Simulation summary

Within DFT-HSE06, vanadium (V, which isn't a vacancy) on Si's site in 4H-SiC [P63mc] (4H polytype, charge 0, spin 1/2, on the quasi-cubic site of Si, about Cs symmetry, nucleus: V with 4 C at 1.95 to 1.99 Å, part of the defect and with the most spin) (remark: transition-metal guests' couplings missed their lab check; the orbital term is left out, and may be large) is found to have a Fermi contact contribution to the ⁵¹V hyperfine coupling of -63.0 MHz and a b(⁵¹V) (A∥ = a + 2b) of -92.1 MHz.
Si on Ga's site with added H near the interface of Si3N4 on the polar faces of GaN (0.8 Å into the GaN from interface 1, the Ga face, (0001), of GaN against Si3N4) was studied in DFT-HSE06 (remark: one site in one model; its depth differs with its charge; not checked against measurements), where its H passivation (binding) energy vs. interstitial H at 4.9 Å depth in GaN, EF − E_VBM = 0 in GaN, positive if bound equals 1.05 eV and its H trapping energy relative to the H interstitial 4.9 Å into GaN (positive = bound), EF at the gap center of GaN equals 1.05 eV.
The Si-Hf pair (SiAl–HfAl) in corundum (Al₂O₃) (charge +1, spin 1/2, about C3 symmetry, nucleus: Al with 6 O at 1.81 to 2.01 Å, 3.8 Å from the atom with the most spin, mean of 3 alike) was studied in DFT-HSE06 (remark: this charge is never the stable one; the isotropic part lacks core polarization), where its isotropic hyperfine parameter a for ²⁷Al equals 9.37 MHz and its b(²⁷Al) = (A∥ − A_iso)/2 equals 0.91 MHz.
Within DFT-HSE06, the vacancy-Sn pair (VZn–SnIn) in indium gallium zinc oxide InGaZnO₄ [P2/m, #10] (with its cations ordered, on the In site with 6 O neighbours at a mean 2.19 Å, net spin 1 μB at charge 0 and 0 μB at charge -1) (remark: one charge is never the lowest (negative U); such values missed their lab check) is found to have a relaxation energy in charge state 0, from the equilibrium geometry of charge state -1 of 0.82 eV, a mean number of phonons emitted (Huang–Rhys factor) on relaxing in charge state 0 from the charge -1 geometry of 30, an energy of the effective phonon mode at charge 0, 1D configuration coordinate for the 0/-1 transition of 21 meV, a relaxation energy in charge state -1, from the equilibrium geometry of charge state 0 of 1.43 eV, a mean number of phonons emitted (Huang–Rhys factor) on relaxing in charge state -1 from the charge 0 geometry of 42 and an energy of the effective phonon mode at charge -1, 1D configuration coordinate for the 0/-1 transition of 30 meV.
Ti_Si at the coincidence-site-lattice interface between Si-terminated CoSi₂(111) and bilayer graphene (one solute atom per 1.10 nm², matched at 3:7 surface cells, rotated by 10.9°, graphene strained by 0.1% and 0.1%) was studied in r2SCAN+rVV10 (remark: not checked against measurements; an idealized interface, with no sites tried inside the graphene), where its min E_seg vs. substitutional solute in bulk CoSi₂ (E_seg < 0: segregation favored) equals -0.21 eV.
The reaction Al* + 3 F* + 2 pyridine(g) → Al vacancy + AlF3(py)2(g) (py = pyridine) at a top Al atom (originally bonded to 6 F) on six-coordinate site of α-AlF₃(011̄2) (1.92 nm² cell) was studied in HSE06-D3(BJ)//r2SCAN+rVV10 (remark: not checked against measurements), where its overall ΔE per removed atom equals 2.56 eV.
Within DFT-PBEsol, the band of the O-H stretch of hydrogen-bonded OH bonded to Si (one mode per cell) at the reacting site before the step Ga-O-H* + HfCl4 → Ga-O-HfCl3* + HCl (earlier: GaMe3 binds at O-H and loses Me as CH4, then H2O replaces the grafted group's Me with OH, releasing CH4 (twice)) on SiO₂(101) (α-cristobalite, 4.9 single silanols/nm²) (1.6 nm² cell) (remark: not checked against measurements; another conformer than in r2SCAN+rVV10) is found to have an integrated IR absorption intensity per cell, polarised along the surface normal of 210 km/mol.
Within PBE0-D3(BJ)//ωB97X-D3(BJ), the gas-phase reaction between SiHCl₃ and SiHCl yielding the insertion product SiH₂ClSiCl₃ (remark: the same calculation in ωB97M-V missed its lab check on activation energies) is found to have an enthalpic barrier at 298 K from infinitely separated reactants along the singlet reaction path of -16.3 kJ mol⁻¹.
H interstitial in amorphous In-Si-Zn-O (In:Si:Zn = 3:1:2) (145-atom sample no. 4) was studied in DFT-r2SCAN (remark: a learned potential made the glass; the activation energy is too high, to judge by measurements on In-Ga-Zn oxides), where its long-range diffusion barrier relative to the most stable site, q = +1 equals 1.17 eV.
Within rev-vdW-DF2, CC(O)CHC(CF)O on η2-CuAl(001) with mixed Al/Cu termination (cell axes ordered b < c < a) (remark: the surface itself rearranges; some starts fell apart, so it may be short-lived) is found to have a r(C–H) within the adsorbate of 1.09 angstrom and a r(C–F) within the adsorbate of 1.54 angstrom.
An O atom (bonded to 1 Ga and 2 Zn at 1.85 to 1.92 Å) (the lower in coupling of 2 such) in amorphous In-Ga-Zn oxide (In:Ga:Zn = 1:3:6) (defect-free, quenched sample 6) was studied in r2SCAN with semicore states (remark: such values missed their lab check; a learned potential made the glass), where its oxygen-17 quadrupolar coupling C_Q equals 5.36 MHz.
Within rev-vdW-DF2, CF₃CCHC(CF₃)O(ads) → CF₃CCHC(CF₂)O(ads) + F(ads) on Al/Cu-terminated θ-CuAl₂(101) is found to have a C-F bond length in the transition state (breaking bond) of 1.60 angstrom, a ν_imag of the transition state (magnitude, slab frozen) of 210 cm^-1, a net Bader charge of the adsorbate at the transition state of -2.30 e and a ZPE correction to the forward barrier of -0.03 eV.
Within r2SCAN+rVV10, a surface Br atom (bonded to Ga of the adsorbate; 2.7 Å above the adsorbate-free surface's top heavy atom) beside reacted GaMe3 (split into C2H6BrGa (with Br from the slab, with no bond to the surface) and CH3 (on Si)) on Br-terminated Si(100)-(2×1) (one Br per dimer atom) (coverage 0.85 per nm²) (remark: other products may be lower) is found to have a substrate–adsorbate bond distance d(Br–Ga) of 2.33 angstrom.
An O atom (bonded to 1 In and 2 Ga; 2.79 Å from the defect) at an O vacancy holding one H (charge +1; as H on metal; the missing O was bonded to 3 Ga; nearest metals Ga at 1.9 Å, Ga at 1.9 Å, Ga at 2.6 Å, In at 3.2 Å and Ga at 3.3 Å) in amorphous In-Ga-O with In:Ga = 1:2 was studied in HSE06 on r2SCAN geometries (remark: such values missed their lab check; a learned potential made the glass), where its oxygen-17 quadrupolar coupling C_Q equals 5.63 MHz.
Within r2SCAN+rVV10, AlEt3 adsorbed on bare Pd(111) (coverage 0.95 per nm², intact) (remark: partly dissociated, with a bond stretched by over 18%; at best metastable, as a reacted form is lower in r2SCAN+rVV10) is found to have a deformation energy of the surface of 0.22 eV, an adsorbate distortion energy of 3.79 eV, an interaction energy (E_int) of the distorted fragments, adsorbate and surface of -7.02 eV and a ΔEc,nl on adsorption (nonlocal dispersion term) of -0.86 eV.
Within DFT-PBEsol, a single Co adatom on Ti(0001) (remark: the same calculation in r2SCAN+rVV10 missed its lab check on barriers; the adatom is metastable, as it's lower once it enters or rearranges the surface; the program warned about an electronic state; functionals disagree on its spin) is found to have an adatom–substrate atom exchange barrier of 0.989 eV.
Within RPBE//rev-vdW-DF2, the reaction W(CH3)6* → W(CH2)(CH3)5* + H* on Si-terminated tetragonal WSi2(112) precovered with 4.8 I per nm² (1.24 nm² cell) (remark: the surface itself rearranges; the layer rearranges into a higher form than its reference, and a lower one may exist; a lower path, on which other bonds change too, may exist; only an estimate, as no saddle converged; the reactant is unbound in this method, so this means little) is found to have an energy barrier for the surface reaction from the adsorbed initial state of 3.94 eV.
Within harmonic transition-state theory on RPBE//rev-vdW-DF2, CH₂NH* dissociation into CH₂* and NH* on the Co/Si-terminated CoSi₂(110) surface is found to have a log10(kf/s⁻¹) at 200 °C of 2.2, a log10(kf/s⁻¹) at 300 °C of 4.1, a log10(kf/s⁻¹) at 400 °C of 5.4, a log10 of the site-normalized backward rate constant in s⁻¹ at unit coverages, 300 °C of -1.8 and a common logarithm of the reaction probability per molecule striking the surface from the gas at 300 °C of -2.2.
Within HISS, interstitial Rh in zinc-blende GaAs [F-43m] (net spin 2 μB at charge +1 and 1 μB at charge 0) is found to have a total mass-weighted distortion ΔQ (+1/0) of 3.28 amu^½ Å and a largest atom displacement on changing charge state, +1/0 of 0.18 angstrom.
Within r2SCAN with semicore states, an O atom (bonded to 1 Ga and 2 Zn at 1.82 to 1.89 Å) (the higher in coupling of 2 such) in amorphous mixed oxide of indium, gallium and zinc in the atomic proportions 1:1:2 (defect-free, quenched sample 7) (remark: such values missed their lab check; a learned potential made the glass) is found to have an oxygen-17 quadrupolar coupling C_Q of 5.66 MHz.
An O atom (bonded to 3 In; 3.23 Å from the defect) at an O vacancy with one H 2.3 Å away (charge -1; as H on metal; the missing O was bonded to 3 In; the metals nearest to the vacant site are In at 1.5 Å, In at 1.9 Å, In at 2.3 Å, In at 3.1 Å and In at 3.5 Å) in amorphous In-Ga-Zn oxide (In:Ga:Zn = 10:1:1) was studied in DFT-r2SCAN (remark: such values missed their lab check; a learned potential made the glass; it may ionize in a larger cell; metals trap two of the electrons, and in HSE06 such forms are almost never as stable as charge +1), where its oxygen-17 quadrupolar coupling C_Q equals 4.46 MHz and its EFG asymmetry parameter η equals 0.37.
C on O's site near the interface of amorphous SiO2 on β-Ga2O3(-201) (3.2 Å into the β-Ga2O3 from interface 1) was studied in TASK (remark: one site in one model; shallow levels aren't counted; includes a wider rearrangement of the stack; its depth differs with its charge), where its lowest-formation-energy charge state, EF at VBM of β-Ga₂O₃ equals 6 e and its stable charge state at EF = CBM of β-Ga₂O₃ equals -2 e.
the gas-phase dissociative ionization e⁻ + LaEt2(NH2) → LaEt2⁺ + NH2 + 2 e⁻ was studied in PBE0-D3(BJ)//ωB97X-D3(BJ) (remark: not checked against measurements), where its thermochemical threshold at 0 K equals 8.57 eV.
a single Pt atom adsorbed at a close-packed step of Ag(100) was studied in transition-state theory on RPBE with r2SCAN+rVV10's prefactor (remark: the same calculation in r2SCAN+rVV10 missed its lab check on barriers; the adatom is metastable, as it's lower once it enters or rearranges the surface), where its per-path rate constant for hopping along the foot of the step at 25 °C equals 13000 s⁻¹, its per-path rate constant for hopping along the foot of the step at 100 °C equals 600000 s⁻¹, its per-path rate constant for hopping along the foot of the step at 250 °C equals 4.9e+07 s⁻¹ and its per-path rate constant for hopping along the foot of the step at 400 °C equals 5.5e+08 s⁻¹.